First-principles data

* GaAl5P2Sb4 (Cm), +3% axial strain in the [010] direction: GGA-PBEsol hole mass (harmonic mean over directions) 0.219 m_e, energy relative to the unstrained cell 6.174 meV/atom, uniaxial stress, positive in tension 2.523 GPa
* TlGaTeSe (Amm2): r²SCAN hole mass (harmonic mean over directions) 0.487 m_e
* In2GaAlO6 (Cm), -3.6% biaxial strain in the (100) plane, other dimensions held: GGA-PBEsol (remark: doubtful) hole mass (harmonic mean over directions) 1.590 m_e
* Ge2N2O (Cc), +1% axial strain in the [010] direction: optB86b-vdW hole mass (harmonic mean over directions) 1.868 m_e
* ordered In0.25Ga0.25Al0.5P (R3m), -0.75% axial strain in the [0001] direction: GGA-PBEsol hole mass (harmonic mean over directions) 0.350 m_e, energy relative to the unstrained cell 0.548 meV/atom, uniaxial stress, positive in tension -1.045 GPa
* ordered SrHf0.5Ti0.5O3 (Amm2): LDA+U (remark: doubtful) hole mass (harmonic mean over directions) 1.361 m_e
* ordered Si0.5Ge0.5 (P21/m), (001) in-plane biaxial strain of +2%, no out-of-plane cell relaxation: r²SCAN hole mass (harmonic mean over directions) 0.145 m_e, energy relative to the unstrained cell 10.96 meV/atom, mean in-plane stress, positive in tension 3.936 GPa
* Pb3ZrSn2O9 (Cmmm): DFT-LDA (remark: doubtful) hole mass (harmonic mean over directions) 1.713 m_e
* rocksalt BaS, (001) biaxial strain, ε = +1.5%: GGA-PBE hole mass (harmonic mean over directions) 0.602 m_e, energy relative to the unstrained cell 4.211 meV/atom, mean in-plane stress, positive in tension 1.369 GPa
* ScCu2GaO4 (P-3m1), 6 GPa: GGA-PBEsol (remark: doubtful) hole mass (harmonic mean over directions) 0.958 m_e
* HfZrGe2O8 (C2/m): GGA-PBE hole mass (harmonic mean over directions) 1.733 m_e
* ordered Sn0.2Si0.8C (I-4m2): GGA-PBEsol (remark: doubtful) hole mass (harmonic mean over directions) 0.524 m_e
* ordered Mg0.75Zn0.25O (Imm2), uniaxially strained by +2% along [100], zero transverse strain: GGA-PBEsol hole mass (harmonic mean over directions) 1.849 m_e, energy relative to the unstrained cell 2.432 meV/atom, uniaxial stress, positive in tension 3.417 GPa
* Mg3CdZn2S6 (P3m1): GGA-PBE hole mass (harmonic mean over directions) 0.621 m_e
* BaSnGe3O9 (P-6c2), 8 GPa: WC hole mass (harmonic mean over directions) 3.443 m_e
* MnI2, nanosheet: GGA-PBE hole mass (harmonic mean over directions) 0.576 m_e, largest spin moment on one atom 4.204 μB
* ordered PbZr0.5Ti0.5O3 (Pmm2): BLYP (remark: doubtful: it relaxed to a cell whose proportions differ from the given one's by over 8%) hole mass (harmonic mean over directions) 0.666 m_e, shear modulus (Hill average) 26.97 GPa, Young's modulus (Hill average) 69.86 GPa, Poisson's ratio (Hill average) 0.295, longitudinal speed of sound in a polycrystal 3.658 km/s [experimental value: PbZr0.5Ti0.5O3 (alloy): shear modulus = 30 GPa (ceramic, sample possibly porous)]
* Mg5ZnSe6 (Cmmm): DFT-LDA hole mass (harmonic mean over directions) 0.475 m_e
* TaNbO5 (Pmn21), -3% biaxial strain in the (001) plane: DFT-LDA hole mass (harmonic mean over directions) 2.160 m_e, mean in-plane stress, positive in tension -11.56 GPa
* Sc2Ge2S5 (P-3m1): GLLB-SC hole mass (harmonic mean over directions) 0.438 m_e
* SnGeBi4Te8, sheet, +0.75% uniaxial strain in its plane, at right angles to a shortest lattice vector: GGA-PBE hole mass (harmonic mean over directions) 0.672 m_e, energy relative to the unstrained cell 0.257 meV/atom, uniaxial stress, positive in tension 0.514 N/m
* ordered Si0.5Ge2.5N4 (I-4), (001) biaxial strain, ε = +1%: r²SCAN (remark: doubtful) hole mass (harmonic mean over directions) 1.552 m_e
* 14H-SiC, (0001) in-plane biaxial strain of +1.6%, no out-of-plane cell relaxation: GGA-PBEsol hole mass (harmonic mean over directions) 0.502 m_e, mean in-plane stress, positive in tension 9.070 GPa [experimental value: unstrained SiC (6H, P63mc): hole mass = 1 m_e (single overall value)]
* InGaAlP3 (Imm2), fixed InGaAlAs3 cell: GGA-PBEsol hole mass (harmonic mean over directions) 0.163 m_e
* alpha-BeCl2 (Ibam): PBE+D3(BJ) hole mass (harmonic mean over directions) 3.046 m_e
* ordered Ga0.8Al0.2P0.2As0.8 (R3m): GGA-PBEsol hole mass (harmonic mean over directions) 0.125 m_e
* LaCuZr2O6 (P4/mmm): revPBE hole mass (harmonic mean over directions) 3.374 m_e
* ordered SnSe0.75S1.25 (Cm): DFT-LDA (remark: doubtful) hole mass (harmonic mean over directions) 0.583 m_e
* rocksalt CsBr (Fm-3m): LAK (remark: doubtful) hole mass (harmonic mean over directions) 1.550 m_e
* InGa2Al3N6 (Cm), shear strain of +4.5% between the [010] and [100] directions: GGA-PBE hole mass (harmonic mean over directions) 0.647 m_e, energy relative to the unstrained cell 6.589 meV/atom, shear stress 3.958 GPa
* Zn2Sc3AlO8 (R-3m): GGA-PBEsol hole mass (harmonic mean over directions) 0.932 m_e
* ordered SrZr0.5Ti0.5O3 (Amm2): r2SCAN+rVV10 (remark: doubtful) hole mass (harmonic mean over directions) 1.371 m_e